DFT results

When ordered FrAg2CuTe1.5S0.5 in Cm is calculated with PET-MAD-S 1.6 (machine-learned potential) (remark: doubtful: it relaxed to a cell whose proportions differ from the given one's by over 8%), the arithmetic mean of the Voigt and Reuss shear moduli is 4.10 GPa, the Hill-averaged Young's modulus is 11.15 GPa, the max. Γ phonon freq. (computed cell) is 358.0 cm^-1, the polycrystalline Poisson's ratio ν (Hill average) is 0.359, the speed of sound (longitudinal, polycrystalline) is 1.856 km s⁻¹ and the vt (polycrystal) is 0.869 km s⁻¹.
We ran PBEsol on Cd2As2O7 (cadmium pyroarsenate) in P-1 and found that its electron band mass is 0.27 m₀.
When the (10-11) surface of Zr2N2Se in P63/mmc (9.2 Å film) is calculated with PBEsol, the E_surf is 1.77 J/m2.
When the (0001) CrPt3 surface in P63/mmc (6.7 Å film) is calculated with r²SCAN+rVV10, the magnetic moment is 0.88 Bohr magnetons per atom.
When In_Ge in A15 Mo3Ge (1 in 8) is calculated with r²SCAN (remark: doubtful: the average over energy may be far from the value at the Fermi level itself, and can even change the other way), the density of states within about 0.4 eV of the Fermi energy is 0.489 states/eV per atom.
We ran PBEsol on In_Ag^0 in AgInGa2 in P4/mmm (32-atom cell, from the pure elements) and found that its ΔEf is 0.28 eV.
When HfTaW2Si2 in Fmm2 is calculated with r²SCAN, the a-axis lattice constant is 5.057 Å, the lattice constant b is 8.725 Å, the cell length c is 8.492 Å, the ρ is 13.89 g/cm³, the nearest-neighbor distance averaged over all atoms is 2.580 Å and the shortest interatomic distance is 2.528 Å.
We ran BEEF-vdW on the (100) ZrTa2WC4 surface in I-4m2 (11.2 Å film) (remark: doubtful: it includes the strain energy of another functional's geometry) and found that its E_surf is 1.46 J/m2.
When the (11-20) PdGaO2 surface in R-3m (7.3 Å film) is calculated with HSE06 (remark: doubtful), the WF is 4.27 eV.
We ran HSE06+D3(BJ) on Mo3S2Se4 in Cm (remark: doubtful: it includes the strain energy of another functional's geometry) and found that its formation energy from the elements is -0.84 eV atom⁻¹.
We ran vdW-DF-cx on Ru substituting for Cu in Cu2HgSiS4 in Pmn21 (1 in 8) and found that its total magnetization of the cell is 3.002 μ_B and its largest local magnetic moment (spin contribution) is 1.927 μ_B.
When Vac_Y^0 (next to 6 S) in Y3SeS2 in P-3m1 (24-atom cell) is calculated with HSE06, the density of states within about 0.4 eV of the Fermi energy is 0.351 states/eV per atom.